First-principles data

Task: estimate the DFT (PBEsol) result for rhombohedral Na3LiTa4O12 [R32].
Answer: alloy formation enthalpy from the R-3c parent compounds LiTaO3 and NaTaO3 12.53 meV/atom